Calculated properties

[r2SCAN ΔSCF] HfZrO4 (space group Pc), tantalum-yttrium pair (Ta_Hf–Y_Hf), polar orthorhombic phase, Hf and Zr in alternate (001) planes, charge 0, atom: Ta with 7 O at 1.89 to 2.22 Å, part of the defect (remark: such values missed their lab check, which had only other elements; the frozen core may make Ta's shifts 10 to 20% too large): core-level Ta 4f binding-energy shift (relative to Ta on Hf's site at charge +1) = -0.21 eV, initial-state part of the Ta 4f shift (relative to Ta on Hf's site at charge +1) = -0.23 eV, final-state (screening) part of the Ta 4f shift (relative to Ta on Hf's site at charge +1) = 0.02 eV